Calculated properties

We ran RPBE on Ti-for-W substitution at the (114)[11̄0] symmetric tilt grain boundary in WSi₂ with the C11b structure (A = 0.82 nm² per solute) (remark: not checked against measurements) and found that its energy change on moving the solute from a substitutional site in bulk WSi₂ to the most stable segregation site is -0.62 eV.